formula; symmetry; method; remark; computed bandgap energy [eV]
Sm₂Co₁₅Ga₂; R3̄m, no. 166; r²SCAN; 4f levels left out; 0.0
HgCd₇Al₈Sb₈Te₈; P1, no. 1; HSEsol; -; 1.7
Er₃CuSiS₇; P6₃, no. 173; r2SCAN+rVV10; 4f levels left out; 2.1
ZnZr6N4; P63/mmc; r²SCAN; -; 0.0
BaIn₂Te₄; Cccm, no. 66; HSE06; -; 1.7
AgCd2AlTe4; I-4; r2SCAN+rVV10; -; 1.3
LiRhCu₂; Cmmm, no. 65; r²SCAN; -; 0.0
Ca₃Al₂O₆; I4/mmm, no. 139; r²SCAN; -; 3.2
PbTeO3; P41; HSE06; -; 3.7
Cd₂Ge₂As₃P; C2, no. 5; DD-RSH-CAM with spin-orbit coupling; -; 0.8
LiSbF₄; P2₁3, no. 198; r2SCAN+rVV10; -; 5.8
spinel MgAl₅O₇N; R3m, no. 160; r²SCAN; -; 4.9
Sr2Mg13Zn4; C2/m; r2SCAN+rVV10; -; 0.0
Y₂FeCrO₆; P2₁/c, no. 14; HSE06; -; 3.0
Zr₅Au₃; P4/mmm, no. 123; r²SCAN; -; 0.0
K2AuI; P21/m; HSE06; -; 1.5